r2SCAN predicts that Tl_{In} (site 2 of 2) in Bi3InO6 (R-3) (1 in 4) has a lattice constant a of 10.37 Å, a lattice constant c of 10.76 Å, a mean distance from the doped site to its 6 nearest neighbours of 2.273 Å and a change in volume per atom of 0.863 %.